{"compound": "LaY₃O₆", "space_group": "R3, #146", "system": "-1.5% (0001) biaxial strain", "method": "CHGNet 0.3.0 (machine-learned potential)", "strain-induced change in total energy [meV/atom]": 4.507, "mean in-plane stress σ∥ (positive = tensile) [GPa]": -3.110}
{"compound": "A15 V₃Sn", "space_group": "Pm3̄n, #223", "system": "+1% (001) biaxial strain", "method": "PET-OMat-S (machine-learned potential)", "strain-induced change in total energy [meV/atom]": 1.178, "mean in-plane stress σ∥ (positive = tensile) [GPa]": 1.271}